DFT results

PBE0-D3(BJ) gives gaseous Rh(iPr-amd)3 (iPr-amd: N,N'-diisopropylacetamidinato) a shortest Rh-N distance (centre to ligand) of 2.066 Å, a longest Rh-N distance (centre to ligand) of 2.078 Å, an intrinsic atomic orbital charge on the central Rh of 0.97 e and a Bader charge on the central Rh of 1.21 e.
ωB97X-D3(BJ) predicts that gaseous Rh(iPr-amd)(CO) (name: carbonyl(N,N'-diisopropylacetamidinato)rhodium) has a shortest Rh-N distance (center to ligand) of 1.996 Å, a longest Rh-N distance (center to ligand) of 2.088 Å, a Rh-C distance (center to ligand) of 1.842 Å, a smallest C-Rh-N angle of 102 degrees, a largest C-Rh-N angle of 166 degrees and a N-Rh-N angle of 64 degrees.
ωB97X-D3(BJ) gives gaseous Rh(Me-amd)(CO)⁺ (doublet, cation of: carbonyl(N,N'-dimethylacetamidinato)rhodium) a shortest Rh-N distance (center to ligand) of 1.876 Å, a longest Rh-N distance (center to ligand) of 2.058 Å, a Rh-C distance (center to ligand) of 1.933 Å, a smallest C-Rh-N angle of 101 degrees, a largest C-Rh-N angle of 167 degrees and a N-Rh-N angle of 66 degrees.
PBE0-D3(BJ) gives gaseous Rh(iPr-amd)(CO)2 (iPr-amd: N,N'-diisopropylacetamidinato) a shortest Rh-N distance (centre to ligand) of 2.068 Å, a longest Rh-N distance (centre to ligand) of 2.072 Å, a Rh-C distance (centre to ligand) of 1.844 Å, an intrinsic atomic orbital charge on the central Rh of 0.45 e and a Bader charge on the central Rh of 0.65 e.
ωB97X-D3(BJ) predicts that gaseous Rh(Me-amd)(C2H4) (name: (N,N'-dimethylacetamidinato)(ethylene)rhodium) has a shortest Rh-N distance (center to ligand) of 1.985 Å, a longest Rh-N distance (center to ligand) of 2.097 Å, a Rh-C distance (center to ligand) of 2.078 Å, a smallest C2H4-Rh-N angle of 105 degrees, a largest C2H4-Rh-N angle of 169 degrees and a N-Rh-N angle of 65 degrees.